Computed values

We ran DFT-r2SCAN on a Ga atom (with a share of the trapped electrons; neighbours O at 1.83, 1.97 and 2.00 Å; nearest metal Ga at 2.46 Å; 2.41 Å from the defect) at interstitial H (charge -1; as a hydroxyl; nearest metals Zn at 2.4 Å, Ga at 2.4 Å, Ga at 2.4 Å, Zn at 2.5 Å and Ga at 2.6 Å) in amorphous Ga-Zn oxide (Ga:Zn = 2:1) (remark: a learned potential made the glass; metals trap two of the electrons; includes a lasting rearrangement of the glass) and found that its gain of s electrons in the atom's sphere (relative to the same atom without the defect) is 0.13.